First-principles data

Task: estimate the r2SCAN+rVV10 result for the etch step (*O)2SiF2 + HF(g) + iPrOH(g) → (*O)SiF3 + *OH + CH3(CH(CH3)(OH))(g) (HF breaking the Si-O back bond, with iPrOH as the proton's relay; once the site has reacted with 1 HF) on a-SiO<sub>2</sub> with 4.1 surface OH sites per nm² (at the Si atom initially bonded to two F (1.57, 1.58 Å) and two O (1.60, 1.61 Å), 1.61 Å bond cleaved, 1.45 nm² surface cell) (remark: this method missed its lab check on barriers; one patch of a glass that a learned potential made; one site of one small amorphous model; the surface is metastable, as it has a lower form).
Answer: activation energy E<sub>a</sub> with respect to the adsorbed reactant state 0.44 eV, transition-state energy minus the sum of the isolated reactant energies -1.15 eV, reverse activation energy relative to the adsorbed products 0.22 eV and overall reaction barrier, taken as the greatest climb from any state to a later one on the energy profile including desorption 0.93 eV